DFT-PBEsol gives K3In2Cl5 (#139) an electron effective mass of 0.36 mₑ.
DFT-PBEsol gives YNi2Si2 (#139) (-1% (110) biaxial strain) (remark: without LO-TO splitting) a highest Γ-point phonon frequency of 415 1/cm.
DFT (LDA) gives Li5NBr2 (Immm) (+3.38% shear strain between [010] and [100]) (remark: without LO-TO splitting) a highest Γ-point phonon frequency of 695 1/cm.
DFT (r2SCAN) predicts that GeSi6C (#156) has a cell volume per atom of 18.0 Å^3/atom.